First-principles data

Calculations on the (10-11) surface of Ta3C2 (R-3c) (9.0 Å film) with MS-B86bl (remark: doubtful: it includes the strain energy of another functional's geometry) yield a surface energy γ of 3.32 J/m^2.
Calculations on a (100)-oriented tetragonal Ir2LaGeSi surface (I4mm, tetragonal) (16.5 Å slab) with vdW-DF3-opt2 (remark: doubtful: it includes the strain energy of another functional's geometry) yield a surface energy γ of 1.80 J/m^2.
With r2SCAN+SOC, we obtain for a (010)-oriented monoclinic Ga2LaSr surface (P21/m, monoclinic) (4.3 Å slab) (remark: doubtful: it includes the strain energy of another functional's geometry) a surface energy γ of 0.85 J/m^2.
With DFT-r2SCAN, we obtain for a (11-20)-oriented trigonal Al2GaAs3 surface (P3m1, trigonal) (6.0 Å slab) a surface energy γ of 0.87 J/m^2.
With r2SCAN+SOC, we obtain for a (001)-oriented monoclinic SbP5 surface (P21/m, monoclinic) (5.4 Å slab) (remark: doubtful: it includes the strain energy of another functional's geometry) a surface energy γ of 0.33 J/m^2.
With DFT-HSE06, we obtain for a (11-20)-oriented rhombohedral GaPdRu2Sc4 surface (R-3m, rhombohedral) (9.1 Å slab) (remark: doubtful: it includes the strain energy of another functional's geometry) a surface energy γ of 1.66 J/m^2.
With DFT-PBEsol, we obtain for the (100) surface of Sr5SSe4 (I4/mmm) (8.7 Å film) a surface energy γ of 0.78 J/m^2.
Calculations on a (110)-oriented tetragonal ZnCaBa surface (P4/nmm, tetragonal) (10.9 Å slab) with DFT-HSE06 (remark: doubtful: it includes the strain energy of another functional's geometry) yield a surface energy γ of 0.41 J/m^2.
With DFT (LDA), we obtain for a (010)-oriented monoclinic InZnCsP2 surface (C2/m, monoclinic) (8.3 Å slab) (remark: doubtful: it includes the strain energy of another functional's geometry) a surface energy γ of 0.56 J/m^2.
With DFT-PBEsol, we obtain for a (100)-oriented tetragonal ZnLi2SiS4 surface (I-4, tetragonal) (8.3 Å slab) a surface energy γ of 0.59 J/m^2.
With vdW-DF3-opt1, we obtain for a (11-20)-oriented trigonal Sc2O surface (P-3m1, trigonal) (8.0 Å slab) (remark: doubtful: it includes the strain energy of another functional's geometry) a surface energy γ of 1.43 J/m^2.
Calculations on a (100)-oriented monoclinic Pt2MgSi2 surface (C2/m, monoclinic) (9.9 Å slab) with rVV10 (remark: doubtful: it includes the strain energy of another functional's geometry) yield a surface energy γ of 1.35 J/m^2.
With r2SCAN+SOC, we obtain for a (100)-oriented tetragonal TaHfC2 surface (P4/nmm, tetragonal) (9.6 Å slab) (remark: doubtful: it includes the strain energy of another functional's geometry) a surface energy γ of 3.57 J/m^2.
Calculations on the (101) surface of Y3Ni2Zn (P4/mmm) (12.9 Å film) with DFT-r2SCAN yield a surface energy γ of 1.51 J/m^2.
Calculations on the (100) surface of BaAl2Te4 (P4/nbm) (12.7 Å film) with PET-OMat-S (machine-learned potential) yield a surface energy γ of 0.14 J/m^2.
With CHGNet 0.3.0 (machine-learned potential), we obtain for a (010)-oriented orthorhombic AuPtCa2 surface (Amm2, orthorhombic) (3.9 Å slab) a surface energy γ of 0.61 J/m^2.
With DFT-r2SCAN, we obtain for a (11-20)-oriented trigonal In2AgAuNi surface (P3m1, trigonal) (6.6 Å slab) a surface energy γ of 0.93 J/m^2.
With DFT-r2SCAN, we obtain for a (100)-oriented tetragonal FeLaCN surface (P4/nmm, tetragonal) (5.4 Å slab) a surface energy γ of 1.46 J/m^2.
Calculations on a (100)-oriented orthorhombic ZnBeS2 surface (Pmn21, orthorhombic) (10.8 Å slab) with SCAN (remark: doubtful: it includes the strain energy of another functional's geometry) yield a surface energy γ of 0.57 J/m^2.
With DFT-HSE06, we obtain for the (100) surface of YCuS2 (Pnma) (13.3 Å film) a surface energy γ of 0.55 J/m^2.
Calculations on the (001) surface of Y2Se3 (Fddd) (6.0 Å film) with SG4 (remark: doubtful: it includes the strain energy of another functional's geometry) yield a surface energy γ of 0.53 J/m^2.
With vdW-DF-cx, we obtain for a (100)-oriented orthorhombic ZnCd2S2Te surface (Imm2, orthorhombic) (6.2 Å slab) (remark: doubtful: it includes the strain energy of another functional's geometry) a surface energy γ of 0.50 J/m^2.
Calculations on a (100)-oriented orthorhombic AlPt2Sc3 surface (Immm, orthorhombic) (5.3 Å slab) with vdW-DF3-opt1 (remark: doubtful: it includes the strain energy of another functional's geometry) yield a surface energy γ of 1.64 J/m^2.
Calculations on a (100)-oriented monoclinic GaPd2Ca2 surface (C2/c, monoclinic) (4.8 Å slab) with DFT-r2SCAN yield a surface energy γ of 0.93 J/m^2.
With DFT (LDA), we obtain for a (001)-oriented tetragonal Pd4Ti surface (I4/m, tetragonal) (3.8 Å slab) (remark: doubtful: it includes the strain energy of another functional's geometry) a surface energy γ of 2.24 J/m^2.
Calculations on a (110)-oriented tetragonal Na3BrI2 surface (I4/mmm, tetragonal) (6.3 Å slab) with DFT-PBEsol yield a surface energy γ of 0.11 J/m^2.
With SevenNet-0 (machine-learned potential), we obtain for a (100)-oriented orthorhombic Pd2Sr2Ba surface (Cmc21, orthorhombic) (8.9 Å slab) a surface energy γ of 0.35 J/m^2.
Calculations on a (110)-oriented tetragonal CuIrRu surface (P4/nmm, tetragonal) (7.6 Å slab) with DFT-HSE06 (remark: doubtful: it includes the strain energy of another functional's geometry) yield a surface energy γ of 2.81 J/m^2.
Calculations on a (110)-oriented tetragonal Zn4Pt5W surface (P4/mmm, tetragonal) (7.9 Å slab) with DFT-PBEsol yield a surface energy γ of 2.16 J/m^2.
With DFT-PBEsol, we obtain for a (001)-oriented orthorhombic cobalt phosphoselenide surface (Pbca, orthorhombic) (11.1 Å slab) a surface energy γ of 0.82 J/m^2.
With DFT-r2SCAN, we obtain for a (101)-oriented tetragonal Ru3NbTi2 surface (P4/mmm, tetragonal) (8.7 Å slab) a surface energy γ of 2.86 J/m^2.
Calculations on the (110) surface of HfTiNbPd (P4mm) (9.2 Å film) with DFT-r2SCAN yield a surface energy γ of 2.04 J/m^2.